Simulation summary

atomic I adsorbed on Si-terminated tetragonal MoSi2(112) precovered with 8.1 Cl per nm², 1.24 nm² cell | optB88-vdW//rev-vdW-DF2 (remark: the same calculation in rev-vdW-DF2 missed its lab check on clean surfaces; the surface itself rearranges; the layer rearranges into a higher form than its reference, and a lower one may exist; the layer has a lower arrangement that the search missed; may include a further rebuilding of the surface) | Ead (negative = bound): -1.44 eV | ΔΔE_ads vs. clean surface (positive = weaker binding): 1.29 eV
amorphous In-Ga oxide (In:Ga = 3:1), O atom (bonded to 3 In and 1 Ga; 2.65 Å from the defect) at an O vacancy (charge +2; the missing O was bonded to 2 In and 2 Ga; nearest metals Ga at 2.0 Å, Ga at 2.1 Å, In at 2.6 Å, In at 2.7 Å and In at 3.6 Å) | r2SCAN (remark: not checked against measurements; a learned potential made the glass; without the cell's charged background, about 0.2 eV higher per unit of positive charge; with the core hole its sign may differ) | O 1s BE shift (initial state only) vs. mean O BE of the defect-free film: 0.70 eV | initial-state chemical shift of the O 1s XPS binding energy from the same atom's defect-free value: 0.15 eV
cubic AlSc (space group No. 221), solute Na atoms, chemical potentials bounded by the elemental phases or spontaneous vacancy formation, competing compounds not considered | r2SCAN (remark: this method missed its lab check; this route is in doubt) | equilibrium activation energy for diffusion by the Sc vacancy mechanism, relative to its most stable site (Sc-rich limit): 3.62 eV | equilibrium Ea for Al-vacancy-assisted diffusion from the ground-state site, Sc-rich: 3.38 eV | equilibrium Ea for Sc-vacancy-assisted diffusion from the ground-state site, Al-rich: 1.97 eV | equilibrium activation energy for diffusion by the Al vacancy mechanism, relative to its most stable site (Al-rich limit): 5.67 eV
otherwise unpassivated Si(001)-(2×1), reaction CH3* + H* → CH4(g) (recombinative desorption) at facing atoms of two dimer rows (Ge-CH3 and Ge-H), in-plane supercell area 2.36 nm² | r²SCAN+rVV10 (remark: this method missed its lab check on barriers; a bare dimer is flat rather than buckled in some state; a state with two lone dangling bonds may have a lower, spin-polarized form) | activation energy barrier (Ea): 2.21 eV
a-HfO2 (6.7 F/nm²), N atom (bonded to 2 C and Hf, and to Hf of the surface; one of 2 alike) of intact adsorbed HfCp(NMe2)3, 0.84 nm⁻² coverage | PBEsol ΔSCF on r²SCAN+rVV10 geometries (remark: its lab check passed, but had no case like this; one small patch, and a learned potential made the glass; the surface is metastable, as it has a lower form) | binding energy Eb of the nitrogen 1s level with respect to the vacuum level of the surface without adsorbates (calibrated to one measured line): 404.02 eV
zinc-blende CdTe, sodium interstitial | r²SCAN+rVV10 with HSE06 band edges + a hydrogenic model with r²SCAN's band mass (remark: a lower state may be missing; spin-orbit coupling matters here, and is left out) | trap level Et − Ev (+/0): 1.56 eV | trap depth Ec − Et (+/0): 0.01 eV
gaseous InMe(OtBu), name: (tert-butoxo)(methyl)indium | binary-encounter-Bethe (BEB) theory on G0W0 levels//ωB97X-D3(BJ) (remark: not checked against measurements) | total cross section for ionization by electron impact at 8 eV: 0.0751 Å² | total cross section for ionization by electron impact at 10 eV: 0.476 Å² | total cross section for ionization by electron impact at 12 eV: 1.25 Å² | total cross section for ionization by electron impact at 15 eV: 3.45 Å² | total cross section for ionization by electron impact at 20 eV: 8.23 Å² | total cross section for ionization by electron impact at 30 eV: 15.0 Å²
bare β-Si3N4(0001), band of the C-H stretch of CH3 bonded to two Si (the 2nd highest in wavenumber of 3 such; one mode per cell) at the reacting site after the step SiMe3(NMe2) → SiMe3* + NMe2*, 1.5 nm² cell | rev-vdW-DF2 (remark: the product may have lower forms) | average bond length for the stretching mode: 1.109 Å